Computed values

HSE06 run on (110) tetragonal Cu4PdPt5 surface (No. 123), 7.7 Å thin film (remark: doubtful) finished: density of states within about 0.2 eV of the Fermi energy = 0.447 states/eV per atom
r2SCAN run on BaCu2Te2 (Pnma), (010) surface, 4.4 Å film finished: computed band gap Eg = 1.41 eV